## bare TiN(100) versus amorphous HfO2 with 6.7 OH per nm², initial uptake of tetrakis(dimethylamido)hafnium after the inhibitor 3-hexyne (100 Pa; a full layer wherever it stays), precursor at 10 Pa
transition-state theory on optB88-vdW//r2SCAN+rVV10 (no better than guessing on published processes) results
remark: r2SCAN+rVV10 missed its lab check on sticking probabilities; first steps on ideal surfaces, not a film's selectivity; one patch of a glass that a learned potential made; this approach missed its lab check on selectivity; uptake on TiN(100) is rough
log₁₀ of the uptake selectivity ratio, TiN(100) over HfO2, at 150 °C: -20.4
log₁₀ of the uptake selectivity ratio, TiN(100) over HfO2, at 250 °C: -18.8
log₁₀ of the uptake selectivity ratio, TiN(100) over HfO2, at 350 °C: -17.6